ωB97M-V//ωB97X-D3(BJ) gives gaseous MnCp(CO)(SMe2) (name: carbonyl(cyclopentadienyl)(dimethyl sulfide)manganese) (remark: a ground state's spin is unsure; spin-contaminated) a Mn 3d weight in the excess-electron MO of the fragmented anion of 38 %, a C 2p weight in the excess-electron MO of the fragmented anion of 36 %, an O 2p weight in the excess-electron MO of the fragmented anion of 20 %, a portion of the attached electron's MO in the fragmented anion not spanned by the occupied free-atom shells of 6 % and a r_rms of the excess-electron orbital (fragmented anion) of 1.7 Å. harmonic transition-state theory on r²SCAN+rVV10//rev-vdW-DF2 predicts that the splitting of adsorbed cyclo[CH(SiCl2)CHCHCHCH] into surface-bound cyclopentadienyl and SiCl2 on the silicon-terminated (210) face of HfSi (lattice constants b < c < a) (remark: the same calculation in rev-vdW-DF2 missed its lab check on barriers) has a log10 kf(200 °C) in s⁻¹ of 7.1, a log10 kf(300 °C) in s⁻¹ of 8.1, a log10 kf(400 °C) in s⁻¹ of 8.9 and a 300 °C reverse rate constant per site at unit coverages, log10(k/s⁻¹) of 5.4. r²SCAN+rVV10 + harmonic transition-state theory on rescaled r²SCAN geometries and vibrations predicts that interstitial sulfur (S_i) diffusion in TiC (#225) (lowest-energy state has S occupying a C site with that C displaced, partial pressures of H2S and H2 both 1 bar, assuming dilute solution and no compound) (remark: not checked against measurements; the lowest interstitial has a host atom off its site, which may take a high barrier to reach; in the undisturbed crystal it would dissolve less, bind to vacancies much more strongly and perhaps move faster; a lower path may have been missed; reaching this path from the most stable site may cost more) has a log10 P (permeability in atoms/m/s, T = 100 °C) of -98.9, a log10 P (permeability in atoms/m/s, T = 400 °C) of -46.0 and a log10 P (permeability in atoms/m/s, T = 800 °C) of -21.3. PBEsol on HSE06 geometries predicts that the magnesium-tantalum pair (Mg_Hf–Ta_Hf) in HfZrO4 (#7) (polar orthorhombic polymorph, (001) planes occupied alternately by hafnium and zirconium, defect with net charge 0, electron spin 1/2 and symmetry close to C1) has a net spin magnetization summed over all Hf sites of -0.01 electrons, a net spin magnetization summed over all Mg sites of 0.00 electrons, a net spin magnetization summed over all O sites of 1.03 electrons, a net spin magnetization summed over all Ta sites of 0.00 electrons and a net spin magnetization summed over all Zr sites of -0.02 electrons. B3LYP-D4/C-PCM gives the second intermediate in the aqueous cleavage of the Si-Si bond of SiF2-Si on an edge of a ten-atom cage cut from silicon and capped with H, as on a (100) face (a cluster model of silicon) by OH⁻ with N(CH3)4⁺ (3 further explicit waters, etchant at 1 mol/L, its parts already together, associative path; at this point: with the bond broken and a new group on the center) an interatomic distance r(Si-Si) for the bond to the departing group of 4.219 Å, an internuclear separation R(Si–O) of the new bond of 1.622 Å and a ∠(new ligand–central atom–leaving group) of 40 degrees. LAK on r²SCAN geometries gives a Ga atom (bonded to 4 O; 3.06 Å from the defect) at an O vacancy holding one H (charge -1; as H on metal; the missing O was bonded to 1 In and 2 Ga; nearest metals Ga at 1.7 Å, In at 1.8 Å, Ga at 2.2 Å, Ga at 3.2 Å and Ga at 3.3 Å) in indium gallium oxide (amorphous, 1 In per 5 Ga) (remark: such values missed their lab check; a learned potential made the glass; metals trap two of the electrons, and in HSE06 such forms are almost never as stable as charge +1) a C_Q (e²qQ/h) of ⁷¹Ga of -8.3 MHz. binary-encounter-Bethe (BEB) theory on G0W0 levels//ωB97X-D3(BJ) gives gaseous AlH(NMe2) (name: (dimethylamido)hydridoaluminium) (remark: not checked against measurements) an electron-impact ionisation rate coefficient for Maxwellian electrons at kT = 2 eV of 7.2e-16 m³/s, an electron-impact ionisation rate coefficient for Maxwellian electrons at kT = 3 eV of 4.3e-15 m³/s, an electron-impact ionisation rate coefficient for Maxwellian electrons at kT = 5 eV of 2.2e-14 m³/s and an electron-impact ionisation rate coefficient for Maxwellian electrons at kT = 10 eV of 1e-13 m³/s. rev-vdW-DF2 predicts that Rh(acac)3 adsorbed on Rh(211) precovered with 0.6 CH3 per nm² (1.78 nm² cell, acac: acetylacetonate) has a net adsorbate charge (Bader partitioning of the electron density) of -0.11 e, a work function change upon adsorption, ΔΦ of -1.24 eV and a highest-frequency harmonic mode of the adsorbate of 3112 cm⁻¹. DFT-HSE06 predicts that Ga on Al's site near the interface of amorphous Al2O3 on amorphous InGa3Zn2O8 (0.3 Å into the amorphous Al2O3 from interface 2, at a site bonded to 4 O) (remark: one site in one model) has a net spin polarization N↑ − N↓ in charge state +2 of 0.00 Bohr magnetons, a length of the shortest bond formed by the Ga atom, with O, charge state +2 of 1.806 Å and an IAO charge of the Ga atom, charge state +2 of 1.17 e. r²SCAN (VASP) gives Li substituting for Cd at the I2 intrinsic stacking fault on (0001) in CdSe (#186) (charge state -1) a net atomic charge of Li from Bader analysis, site nearest the fault plane of 0.9 e, a minimum Li–Se separation for the site nearest the fault plane of 2.539 Å, an off-site shift Δr(Li) at the site closest to the fault of 0.02 Å, a net atomic charge of Li from Bader analysis, far from the fault of 0.9 e, a minimum Li–Se distance far from the fault plane of 2.540 Å and a Li off-site displacement (far from the fault plane) of 0.03 Å. rev-vdW-DF2 gives SiHC(CH3)(NCH3)2 on Ni(111) (remark: this method missed its lab check; some starts fell apart, so it may be short-lived) a formation energy relative to CH4(g), NH3(g), SiH4(g) and H2(g) of 3.48 eV. HSE06+D3(BJ) predicts that an O dangling bond (backed by two Hf) with F in place of the O near the interface of amorphous HfO2 on monolayer MoS2 (a-HfO2 side of interface 1, d = 1.2 Å) (remark: one site in one model; not checked against measurements) has a passivation reaction energy (negative if exothermic) exchanging atoms with F2 molecules and O2 molecules (Fermi level at mid-gap of monolayer MoS2) of -2.94 eV. DFT-r2SCAN predicts that a Ga atom (bonded to 4 O; to 5 O without the defect; 3.63 Å from the defect) at interstitial H (charge -1; as H on metal; nearest metals Zn at 1.6 Å, In at 1.9 Å, Zn at 2.5 Å, Ga at 3.5 Å and Ga at 3.5 Å) in amorphous InGaZnO4 (remark: such values missed their lab check; a learned potential made the glass; usually not the lowest form at this charge) has a C_Q (e²qQ/h) of ⁷¹Ga of -24.2 MHz and an asymmetry ηQ of the quadrupole coupling tensor of 0.87. DFT-PBEsol predicts that the band of the Si-N stretch of NH2 bonded to Hf and Si (3 modes per cell) at the reacting site before the step N-H* + N-Hf(NH2)3* → (N)2Hf(NH2)2* + NH3 (earlier: HfCl4 binds at N-H and loses Cl as HCl, then NH3 replaces the grafted group's Cl with NH2, releasing HCl (three times)) on β-Si3N4(0001) with 6.0 NH2 and 6.0 NH per nm² (1.5 nm² cell) has a mean length of the bonds involved in the stretch of 1.772 Å. r²SCAN+rVV10//rev-vdW-DF2 predicts that Al(CH3)3 adsorbed on Al-terminated RuAl(100) precovered with 1.9 chd per nm² (1.61 nm² cell, chd: 1,3-cyclohexadiene) (remark: the same calculation in rev-vdW-DF2 missed its lab check on clean surfaces) has an adsorbate binding energy (negative = attractive) of -1.78 eV. PBE0-D3(BJ)/SMD//B3LYP-D4 with no outer waters and a literature proton hydration energy predicts that the aqueous equilibrium [Fe(C10H13N2O8)(H2O)] ⇌ [Fe(C10H12N2O8)(H2O)]⁻ + H⁺ (ligand, in any protonation state: ethylenediaminetetraacetate) (remark: the same calculation in ωB97M-V/SMD missed its lab check; the method's mean absolute error on like measurements is 4.1 log units) has an acid dissociation exponent at 25 °C of -0.6. DFT-HSE06 predicts that interstitial Ar in cubic BAs (F-43m) (remark: the carriers may be the host's own; a lower state may be missing; not converged with the cell's size; unreliable, as a larger cell changes the relaxation energy greatly; this method missed its lab check on levels) has a reorganisation energy λ for electron capture by a centre of charge +1 of 0.24 eV and a ⟨ħω⟩ (e⁻ capture, initial q = +1) of 45 meV. rev-vdW-DF2 predicts that N2O* → NO* + N* on Ru(0001) precovered with 9.8 CO/nm² (surface cell area 1.02 nm²) (remark: the barrier may be too high, as the path starts above the reactants' lowest state) has a N–N distance at the transition state (breaking bond) of 1.53 Å, an absolute value of the transition-state imaginary frequency, frozen slab of 155 cm⁻¹, a net atomic Bader charges summed over the adsorbate in the transition state of -0.69 e and a ZPE(TS) − ZPE(reactant state) of -0.08 eV. HSE06-D3(BJ)//r²SCAN+rVV10 gives the etch step (*O)3Si(OH) + HF(g) + H2O(g) → (*O)3SiF + H2O(g) + H2O(g) (HF replacing OH, with H2O as the proton's relay) on non-crystalline SiO2 with free OH at an areal density of 1.4 nm⁻² (surface Si with pre-reaction bonds to O of 1.62, 1.63, 1.65 and 1.66 Å, of which the 1.62 Å one breaks, lateral cell area 1.45 nm²) (remark: one patch of a glass that a learned potential made; one site of one small amorphous model; the surface is metastable, as it has a lower form) a theoretical initial thin-slab band gap including surface states of 6.90 eV, a slab HOMO energy vs. vacuum before the reaction step of -8.95 eV, a lowest unoccupied level of the slab relative to the vacuum level before reaction of -2.05 eV, a theoretical E_LUMO − E_HOMO of the reacted thin slab (surface states counted, any gas product removed) of 6.89 eV, a highest occupied orbital energy ε_HOMO of the slab relative to E_vac (post-step, any volatile product removed) of -8.99 eV and an E_LUMO − E_vac of the slab (after the step, any gaseous product desorbed) of -2.10 eV. RPBE-D3(0) on r²SCAN+rVV10 geometries gives one C atom on free-standing graphene with a six-atom hole (one ring) whose 6 rim atoms are replaced by N (remark: barely checked against measurements) a ΔE vs a pristine-sheet adatom (deepest site) of -2.96 eV. RPBE on rescaled r²SCAN geometries predicts that a free-standing (001) nanofilm (thickness 3.12 nm) of WSi2 (#139) (24 atomic planes, Si termination top and bottom, bulk-truncated d12(Si–W) = 1.29 Å, 300 K, I ∥ [010]) (remark: not checked against measurements) has a Sharvin conductance per unit width of 8.36 G₀/nm, a conductance per unit cross-section in the ballistic limit of 0.206 ×10¹⁵ S/m², a Sharvin conductance per unit area relative to the bulk value of 1.57 and a conductivity normalised by its bulk value at the same constant τ of 1.20. r²SCAN ΔSCF on r²SCAN+rVV10 geometries predicts that an N atom (in C9H17N2O3Zr; bonded to 2 C and Zr, and to Zr of the surface; one of 2 alike) of the adsorbed product of the step O-Zr(C5H5)(NMe2)2* + O3 → O-Zr(NMe2)2(C5H5O3)* (earlier: ZrCp(NMe2)3 binds at O-H and loses NMe2 as HNMe2) on hydroxylated monoclinic ZrO2 (-111) facet with 4.5 μ-OH groups per nm² (surface coverage 0.75 nm⁻²) (remark: not checked against measurements; the product may have lower forms) has a N 1s core-level shift (CLS) vs. gas-phase CpZr(NMe2)3 N bonded to 2 C and Zr, mean of 3 alike atoms of -0.22 eV, an initial-state part of the N 1s shift (relative to N bonded to 2 C and Zr in gaseous ZrCp(NMe2)3, a mean over 3 such atoms) of 0.79 eV and a final-state (screening) part of the N 1s shift (relative to N bonded to 2 C and Zr in gaseous ZrCp(NMe2)3, a mean over 3 such atoms) of -1.01 eV. DFT-r2SCAN gives an O atom (bonded to 3 Ga at 1.83 to 2.00 Å) in indium gallium oxide (amorphous, 1 In per 2 Ga) (melt-quench model no. 3, without defects) (remark: such values missed their lab check; a learned potential made the glass) a ¹⁷O quadrupole coupling C_Q (eQV_zz/h) of 5.60 MHz and an asymmetry ηQ of the quadrupole coupling tensor of 0.42. DFT-r2SCAN predicts that a Ga atom (bonded to 4 O; 3.96 Å from the defect) at an O vacancy (charge 0; the missing O was bonded to 2 In and 1 Zn; nearest metals In at 1.7 Å, In at 1.9 Å, Zn at 2.0 Å, Zn at 2.9 Å and Ga at 3.6 Å) in amorphous In-Ga-Zn-O (In:Ga:Zn = 2:1:2) (remark: such values missed their lab check; a learned potential made the glass) has a C_Q (e²qQ/h) of ⁷¹Ga of -16.3 MHz and an asymmetry ηQ of the quadrupole coupling tensor of 0.33.